Crystal & Symmetry & System & Method & Magnetic moment [μB/atom] \\
\hline
Cr$_{2}$VAs$_{2}$I$_{2}$ & C2/m, monoclinic & +2% (001) biaxial strain & GGA-PBEsol & 1.28 \\
TiVO4 & P21/c & +1.5% biaxial strain in the (001) plane & r²SCAN & 0.17 \\